compound	symmetry	case	method	remark	result
NbTi₂Mg	P4/mmm, no. 123	-	optB88-vdW	-	density of states N(E) averaged over approximately E_F ± 0.2 eV 1.291 states/eV per atom; mean Fermi velocity ⟨v_F⟩ 2.613 10⁵ m/s
CdZnMgSe₂Te	Cmc2₁, no. 36	-	PBEsol+D3	doubtful: it includes the strain energy of another functional's geometry	E_f -0.70 eV/atom
SnPd₆Sb₂	P-62m, no. 189	neutral vacancy on the palladium sublattice (12-fold site), 27-site supercell	r²SCAN	-	average outward displacement of the defect's nearest neighbors -0.036 angstrom; maximum host-atom displacement Δr_max 0.096 angstrom
Sr2MgZn	-	(110) film, about 14 Å thick (on the ordered crystal's own axes), with Cd for the outermost Zn	GGA-PBEsol	-	mean NN distance 3.344 angstrom; separation of the outermost nuclei along the surface normal 11.21 angstrom; substituent–host NN distance in the slab 3.282 angstrom
Ag₃Ba₅	Fmmm, no. 69	neutral helium interstitial, 32-site supercell	r²SCAN	-	maximum host-atom displacement Δr_max 0.105 angstrom
RuVTi	I4mm, no. 107	-	r²SCAN	-	density of states N(E) averaged over approximately E_F ± 0.4 eV 0.497 states/eV per atom
Mg3Nb2O8	C2/m	F substituting for O (next to 1 Nb), 1 in 16	GGA-PBEsol	-	substitution energy E_sub 1.19 eV
Ga₂Ti₃N	P4₁32, no. 213	neutral vacancy on the nitrogen sublattice, 24-site supercell	HSE	-	density of states N(E) averaged over approximately E_F ± 0.4 eV 0.535 states/eV per atom
Ni₅Mn₂Ge	Pbam, no. 55	-	r²SCAN	-	density of states N(E) averaged over approximately E_F ± 0.4 eV 0.414 states/eV per atom; spin polarization near E_F -9.56 %; highest spin magnetic moment among all atomic sites 3.722 μ_B
Ba2CuO3	Immm	Ti substituting for Ba, 1 in 10	r²SCAN	-	spin polarization near E_F -25.65 %
ilmenite SnCdO₃	-	fluorine at the oxygen position, on 1 of 24 sublattice sites	BLYP	doubtful: it includes the strain energy of another functional's geometry	substitution energy E_sub -1.17 eV
tetragonal TiSrO₃	I4/mcm, no. 140	nitrogen at the oxygen position (6-fold site), 16.7% N-doped	r²SCAN	-	total magnetic moment per cell 1 μ_B
Al₂Ga₂AsSb₃	P1, no. 1	neutral gallium-on-aluminum antisite (next to 1 As and 3 Sb), 32-site supercell	r²SCAN	-	average outward displacement of the defect's nearest neighbors -0.007 angstrom; maximum host-atom displacement Δr_max 0.012 angstrom
Sn₄SO₇	R3, no. 146	-	r²SCAN	-	E_f -1.46 eV/atom
ZnSnSe₂	P6₃mc, no. 186	neutral vacancy on the selenium sublattice (next to 3 Sn), 32-site supercell	DFT-LDA	-	calculated maximum gap around the Fermi energy 0.624 eV; calculated HOMO-LUMO energy gap ΔE_HL 0.624 eV
Pd₂B	Pnnm, no. 58	indium at the palladium position, on 1 of 16 sublattice sites	DFT-LDA	-	density of states N(E) averaged over approximately E_F ± 0.4 eV 0.243 states/eV per atom